First-principles data

- H₂O₂ adsorption on the bare alpha-quartz SiO₂(0001) slab capped by siloxane bridges, molecular adsorption, coverage 0.70 nm⁻²: r²SCAN+rVV10 shortest hydrogen bond (O-H···O, from the adsorbate's H to the acceptor) 2.28 Å, largest change in O-H bond length on adsorption 0.002 Å, largest change in O-O bond length on adsorption 0.000 Å